r²SCAN run on Aurivillius-phase Ta2Bi2SrO9 (space group Cmc21), iron substitutional on tantalum finished: shortest Fe–O separation, defect charge -2 = 1.89 Å, Fe displacement from the ideal lattice site, charge state -2 = 0.07 Å, shortest Fe–O separation, defect charge -3 = 1.96 Å, Fe displacement from the ideal lattice site, charge state -3 = 0.05 Å
r²SCAN run on ferroelectric NbLiO3 (space group R3c), iron substitutional on lithium finished: shortest Fe–O separation, defect charge +1 = 2.04 Å, Fe displacement from the ideal lattice site, charge state +1 = 0.15 Å, shortest Fe–O separation, defect charge 0 = 2.03 Å, Fe displacement from the ideal lattice site, charge state 0 = 0.26 Å, shortest Fe–O separation, defect charge -1 = 2.11 Å, Fe displacement from the ideal lattice site, charge state -1 = 0.26 Å
r²SCAN run on orthorhombic ordered Mg0.5Zn0.5O (space group Pmc21), iron substitutional on magnesium, ordered alloy finished: shortest Fe–O separation, defect charge 0 = 1.98 Å, Fe displacement from the ideal lattice site, charge state 0 = 0.05 Å